First-principles data

Ta2VN3 (P3), neutral Ta vacancy (site 4 of 4), 36-atom cell, from the pure elements
functional: r2SCAN
formation energy: 4.59 eV

delta′-NbN (P6₃/mmc), neutral vacant nitrogen site, 36-atom simulation cell, N-rich chemical potentials
functional: PET-MAD-S 1.6 (machine-learned potential)
formation energy: 1.92 eV

monoclinic WMoGe₂Si₂ (Cm), neutral tungsten on the molybdenum site, 36 atoms per supercell, pure elements as reference
functional: PET-MAD-S 1.6 (machine-learned potential)
formation energy: 0.57 eV

monoclinic Ga₂AlAs₃ (Cm), neutral oxygen interstitial defect, 30 atoms per supercell, pure elements as reference
functional: MS2
remark: doubtful: it includes the strain energy of another functional's geometry
formation energy: -1.72 eV